With HSE06-D3(BJ)//r²SCAN+rVV10, we obtain for the etch step (*O)3Si(CH3) + HF(g) + H2O(g) → (*O)3SiF + CH4(g) + H2O(g) (HF replacing CH3, with H2O as the proton's relay) on hydroxylated α-cristobalite SiO₂(101) (4.9 OH/nm², single silanols) (simulation cell of 1.63 nm²) (remark: r2SCAN+rVV10 missed its lab check on barriers; a higher saddle may lie on the way; a lower path may exist; other bonds change too) an E(TS) − E(adsorbed reactants) of 2.27 eV, a transition-state energy relative to the separated reactants of 0.94 eV and an activation energy of the reverse reaction starting from the adsorbed products of 2.68 eV.

Calculations on the etch step (*Ge)2(*GeBr)GeBr + Cl(g) → (*Ge)2GeBrCl + *GeBr• (Cl• breaking the Ge-Ge dimer bond) on mono-Br-terminated Ge(100)-(2×1) (one Br bonded to each dimer atom) (surface area of 1.28 nm² per cell) with RPBE//r²SCAN+rVV10 (remark: r2SCAN+rVV10 missed its lab check on barriers; a barrierless path may exist; its electronic state is in doubt; semilocal DFT tends to lower or remove radicals' barriers) yield an ETS − EIS of 0.17 eV and a maximum energy climb along the reaction path, from any state to a later one of 0.19 eV.

Calculations on the etch step (*Si)2(*SiH)SiH + Br(g) → (*Si)2(*SiH)Si• + HBr(g) (Br• taking H) on Si(100)-(2×1), with one H on each dimer atom (1.18 nm² cell) with r²SCAN+rVV10 (remark: this method missed its lab check on barriers; a barrierless path may exist; a lower path may exist; semilocal DFT tends to lower or remove radicals' barriers; the saddle may be that of another motion) yield a reaction barrier relative to the initial structure of the pathway of 0.00 eV.

Calculations on the etch step (*N)3SiF + FNO(g) → (*N)2SiF2 + *N(NO) (FNO breaking the Si-N back bond) on amorphous Si₃N₄ with F and NH surface densities of 4.3 and 4.3 nm⁻², respectively (cleavage of the 1.77 Å bond of the Si initially coordinated by F at 1.58 Å and N at 1.73, 1.77 and 1.80 Å, cell area 1.16 nm²) with rev-vdW-DF2//r²SCAN+rVV10 (remark: r2SCAN+rVV10 missed its lab check on barriers; a lower path may exist; its edge-sharing tetrahedra may be unusually reactive; one patch of a glass that a learned potential made; one site of one small amorphous model; the saddle may be that of another motion; the surface is metastable, as it has a lower form) yield an E(TS) − E(adsorbed reactants) of 0.54 eV, a transition-state energy relative to the separated reactants of 0.10 eV and an activation energy of the reverse reaction of 1.07 eV.